Crystal	Symmetry	Case	Functional	Remark	Result
Sc₃Zn₉Al₂	C2/m	neutral V_Zn center (5-fold site), 28 atoms per supercell, pure elements as reference	DFT (PBEsol)	-	formation energy 1.29 eV
In5AlN3As3	Cm	-	mBEEF	-	density of states within about 0.4 eV of the Fermi level 0.050 states/eV per atom
PdAl	P213	W substituting for Pd, 1 in 16	OFR2	-	substitution energy 3.38 eV
MgY₃Ir₂RhZn₂	Amm2	-	DFT (PBEsol)	-	volume 18.9 Å³/atom
Sc2ZrPd	P4/mmm	-	SevenNet-0 (machine-learned potential)	doubtful: it relaxed to a cell whose proportions differ from the given one's by over 8%; without LO-TO splitting	highest zone-center phonon frequency 148 cm-1
Sc₂RhZn	Fm3̄m	-	DFT (PBEsol)	-	bulk modulus 115 GPa
Cu4MnSe4	I-42m	(001) surface, 22.2 Å film	BLYP	doubtful: it includes the strain energy of another functional's geometry	surface energy 0.36 J/m2
Zr₃C(112̄0) surface	R3̄m	4.9 Å slab	PET-MAD-S 1.6 (machine-learned potential)	-	surface energy 2.17 J/m2
IrRh3	I4/mmm	-	r2SCAN+SOC	-	volume 13.8 Å³/atom
WPt3	P63/mmc	Mo substituting for W, 1 in 6	DFT (r2SCAN)	-	substitution energy -0.16 eV
LiMoOsAl(110) surface	F4̄3m	10.6 Å slab	optB86b-vdW	-	density of states within about 0.2 eV of the Fermi level 0.653 states/eV per atom
In2S3	-	sheet	hybrid DFT (HSE06)	-	calculated widest gap near the Fermi level 2.821 eV; calculated gap between filled and empty levels 2.821 eV